DFT results

surface reaction CHC(O)CHC(C)O* + O* ⟶ CC(O)CHC(C)O* + OH* on the Mo(111) slab / r²SCAN+rVV10//rev-vdW-DF2 (remark: not checked against measurements) / reaction energy (each species adsorbed separately): 0.71 eV
non-crystalline SiO₂ with 4.1 surface OH per nm², reaction O-H* + O-SiH(NMe2)2* → (O)2SiH(NMe2)* + HNMe2 (later ligand exchange; following O-H* + SiH(NMe2)3 → O-SiH(NMe2)2* + HNMe2; the grafted Si is bonded to one O of the surface), 1.45 nm² cell / RPBE//r²SCAN+rVV10 (remark: not checked against measurements; one patch of a glass that a learned potential made) / reaction energy (to the separated products): -0.44 eV / reaction energy (to the adsorbed products, before desorption): -0.30 eV / desorption energy of the gaseous product: -0.13 eV
surface reaction Co(CO)₃(NO)_ads → Co(CO)₂(NO)_ads + CO_ads at the Al/Co-terminated (110) surface of CoAl / optB88-vdW//rev-vdW-DF2 (remark: this method puts whole depositions too far uphill) / reaction energy (each species adsorbed separately): -1.28 eV
H-free amorphous silicon oxycarbide with 9 at.% C (Si₄₂C₁₀O₆₄ model), reaction Si-O + HCl → Si-Cl + H-O of one molecule with one Si-O bond, at one 1.63 Å bond picked as typical, with the attacked Si bonded to 4 O, and the leaving O to 2 Si at an angle of 134° to the bond / rev-vdW-DF2 on r²SCAN+rVV10 geometries (remark: the same calculation in r2SCAN+rVV10 missed its lab check on reaction energies; the glass is a bond-switching model; the attacked bond doesn't fully break) / reaction energy (from the free gas and the empty glass, negative if favourable): 1.05 eV
surface reaction Hf(NH₂)Cl₄_ads → HfCl₄_ads + NH₂_ads at the Hf/N-terminated (100) surface of HfN / rev-vdW-DF2 (remark: this method puts whole depositions too far uphill; the program warned about an electronic state) / reaction energy (each species adsorbed separately): 0.20 eV
reaction Ni(EtCp)2* → Ni(cyclo[C(CHCH3)CHCHCHCH])(EtCp)* + H* on Ni/Si-terminated NiSi(111) / rev-vdW-DF2 (remark: this method puts whole depositions too far uphill) / reaction energy (each species adsorbed separately): -1.63 eV
surface reaction CHCHCHC* + O* ⟶ CCHCHC* + OH* on the Ni(111) slab / optB88-vdW//rev-vdW-DF2 (remark: not checked against measurements) / reaction energy (each species adsorbed separately): 0.13 eV
elementary step CO₂* + * → CO* + O* on Ir(111) / optB88-vdW//rev-vdW-DF2 (remark: not checked against measurements) / reaction energy (each species adsorbed separately): -0.75 eV
surface dissociation step SiClI₂* + * → SiI₂* + Cl* on Co/Si-terminated CoSi₂(110) / optB88-vdW//rev-vdW-DF2 (remark: not checked against measurements; an adsorbate has partly split) / reaction energy (each species adsorbed separately): 0.08 eV
reaction Ti(CH3CH(CH3)OH)N* → TiN* + CH3CH(CH3)OH* on N/Ti-terminated TiN(100) / optB88-vdW//rev-vdW-DF2 (remark: this method puts whole depositions too far uphill) / reaction energy (each species adsorbed separately): 0.44 eV
CHCN* → CH* + CN* on Cu(111) / r²SCAN+rVV10//rev-vdW-DF2 (remark: not checked against measurements) / reaction energy (each species adsorbed separately): 0.76 eV
non-crystalline HfO₂ with 6.7 surface OH groups per square nanometer, reaction [C2H5O]* + HfCp(NMe2)3 → NMe2* + [C2H5O]Hf(C5H5)(NMe2)2 (HfCp(NMe2)3 = (cyclopentadienyl)tris(dimethylamido)hafnium) at a full inhibitor layer of ethanol (bound by EtOH + OH* → C2H5O* + H2O; 5.9 per nm²), 1.19 nm² cell / HSE06-D3(BJ)//r²SCAN+rVV10 (remark: not checked against measurements; one patch of a glass that a learned potential made) / reaction energy (from the separated reactants to the separated products): 0.52 eV
surface reaction ZnCl(ads) + H(ads) → Zn(ads) + HCl(ads) on Ru(0001) / RPBE//rev-vdW-DF2 (remark: this method puts whole depositions too far uphill) / reaction energy (each species adsorbed separately): 1.66 eV
bare W(110) surface, reaction HfCp2Me2 → Hf(C5H5)2Me* + Me* (HfCp2Me2 = bis(cyclopentadienyl)dimethylhafnium) at a full inhibitor layer of acetylacetone (enol) (bound by Hacac → C5H7O2* + ½ H2; 2.7 per nm²), less one molecule per cell,, 1.48 nm² cell / optB88-vdW//r²SCAN+rVV10 (remark: not checked against measurements) / reaction energy (from the separated reactants to the adsorbed products): -0.74 eV
reaction Rh(Me-amd)(CO)* → Rh(Me-amd)* + CO* on Al/Rh-terminated RhAl(110), Me-amd: N,N'-dimethylacetamidinate / rev-vdW-DF2 (remark: this method puts whole depositions too far uphill) / reaction energy (each species adsorbed separately): 0.62 eV
the reaction NH* → H* + N* on Al-terminated θ-CuAl2(001) / rev-vdW-DF2 (remark: not checked against measurements) / reaction energy (each species adsorbed separately): 0.58 eV
reaction Ta(N(CH3)2)2(NH3)* → Ta(HN(CH3)2)(N(CH3)2)(NH2)* on N-terminated ε-TaN(10-11) / RPBE//rev-vdW-DF2 (remark: this method puts whole depositions too far uphill) / reaction energy (each species adsorbed separately): -0.22 eV
surface reaction MoO₂Br₂(ads) + SiI₃(ads) → MoO₂Br(ads) + SiBrI₃(ads) on Si-terminated tetragonal MoSi₂(112) / optB88-vdW//rev-vdW-DF2 (remark: this method puts whole depositions too far uphill; the surface itself rearranges) / reaction energy (each species adsorbed separately): 0.58 eV
Mo native oxide, modeled as a-MoO₃ with 4.1 OH/nm², reaction O-H* + Hf(NO3)4 → O-Hf(NO3)3* + HNO3, 1.46 nm² cell / rev-vdW-DF2//r²SCAN+rVV10 (remark: not checked against measurements; a structure isn't fully relaxed; one patch of a glass that a learned potential made) / reaction energy (from the separated reactants to the separated products): -0.42 eV
β-Si₃N₄(0001) with surface group densities of 6.0 nm⁻² (OH) and 6.0 nm⁻² (NH), reaction N-H* + Ru(EtCp)(NC4H4) → N-Ru(EtCp)* + pyrrole (Ru(EtCp)(NC4H4) = (ethylcyclopentadienyl)(pyrrolyl)ruthenium), 1.50 nm² cell / r²SCAN+rVV10 (remark: not checked against measurements; other bonds change too; the slab has a lower form) / reaction energy (from the separated reactants to the adsorbed products): 0.32 eV / reaction energy (from the separated reactants to the separated products): 1.10 eV / desorption energy of the gaseous product: 0.78 eV
Ru(C₂H₅)Cl₃(ads) → Ru(C₂H₄)Cl₃(ads) + H(ads) on Al-terminated RuAl(100) / optB88-vdW//rev-vdW-DF2 (remark: this method puts whole depositions too far uphill; the program warned about an electronic state) / reaction energy (each species adsorbed separately): -0.10 eV
Si₂₇C₁₈O₄₅H₅₄ supercell representing low-k OSG (SiCOH) with 2 terminal methyls per 3 Si, reaction Si-CH3 + H2S → Si-SH + CH4 of one molecule with one Si-CH3 bond, at one 1.83 Å bond picked for a low transition state, with the attacked Si bonded to 3 O and 1 C, and the leaving C to 3 H and 1 Si at angles of 111°, 111° and 111° to the bond / PBE0-D3(BJ) on r²SCAN+rVV10 geometries (remark: the same calculation in r2SCAN+rVV10 missed its lab check on reaction energies; the glass is a bond-switching model) / reaction energy (from the free gas and the empty glass, with the by-product removed to the gas, negative if favourable): -0.64 eV
bond cleavage in Mo(NH₃)Br₄* yielding Mo(NH₃)Br₃* and Br* on the Mo/N-terminated (001) facet of β-phase Mo₂N / optB88-vdW//rev-vdW-DF2 (remark: this method puts whole depositions too far uphill) / reaction energy (each species adsorbed separately): -0.15 eV
dimerized Si(100)-(2×1) surface saturated with one H atom per dimer atom, reaction RuO4 → RuO3* + O* (with further changes of bonds, opening one of the surface's Si-Si bonds, with one of its O inserted into a bond of the surface), 1.18 nm² cell / rev-vdW-DF2//r²SCAN+rVV10 (remark: not checked against measurements; other bonds change too; the path was followed in a higher electronic state) / reaction energy (from the separated reactants to the adsorbed products): -3.59 eV
C₂H₅(ads) → CH₃CH(ads) + H(ads) on Si-terminated TaSi₂(10-12) / optB88-vdW//rev-vdW-DF2 (remark: not checked against measurements) / reaction energy (each species adsorbed separately): 0.21 eV
splitting of surface-bound TiI into adsorbed titanium and iodine atoms on Al-terminated Al₃Ti(110) / rev-vdW-DF2 (remark: this method puts whole depositions too far uphill) / reaction energy (each species adsorbed separately): 0.76 eV
Si(001)-(2×1), otherwise clean, 1 subsurface Ge atom under the site, reaction H* + H* → H2(g) (recombinative desorption) at the two atoms of one dimer (Si-H and Si-H), 2.36 nm² cell / r²SCAN+rVV10 (remark: not checked against measurements) / reaction energy (to the separated products): 2.08 eV / reaction energy (to the adsorbed products, before desorption): 2.02 eV / desorption energy of the gaseous product: 0.06 eV
non-crystalline Al₂O₃ with 7.2 surface OH groups per square nanometer, reaction Mo(MeCp)(CO)2(NO) → Mo(MeCp)(CO)(NO)* + CO (Mo(MeCp)(CO)2(NO) = dicarbonyl(methylcyclopentadienyl)(nitrosyl)molybdenum) at a full inhibitor layer of (dimethylamino)trimethylsilane (bound by SiMe3(NMe2) + H* → SiC3H9* + C2H7N; 2.7 per nm²), 1.11 nm² cell / ωB97M-V//r²SCAN+rVV10 (remark: not checked against measurements; one patch of a glass that a learned potential made; the slab has a lower form) / reaction energy (from the separated reactants to the adsorbed products): 0.81 eV / reaction energy (from the separated reactants to the separated products): 0.49 eV
Pt(111) with a terrace F coverage of 0.9 nm⁻², etch step *Pt + *F → PtF(g) (the Pt is an adatom, and takes F from the terrace), 1.07 nm² cell / RPBE//r²SCAN+rVV10 (remark: not checked against measurements; another form of the site takes a further ligand with no barrier; its electronic state is in doubt; the open-shell product is less sure) / reaction energy (to the separated products): 2.72 eV
the reaction SiF2I* → SiF2* + I* on Si-terminated PtSi(011) (axes b < a < c) / optB88-vdW//rev-vdW-DF2 (remark: not checked against measurements) / reaction energy (each species adsorbed separately): -0.40 eV
step Si₃H₈* + F* → SiH₃SiH₂SiH₂* + HF* on the Si-terminated (111) facet of the C54 phase of TiSi₂ / RPBE//rev-vdW-DF2 (remark: not checked against measurements) / reaction energy (each species adsorbed separately): 0.75 eV
surface reaction Sc(CH₃)I₂_ads → ScI₂_ads + CH₃_ads at the Al/Sc-terminated (111) surface of Al₃Sc / r²SCAN+rVV10//rev-vdW-DF2 (remark: this method puts whole depositions too far uphill) / reaction energy (each species adsorbed separately): 0.16 eV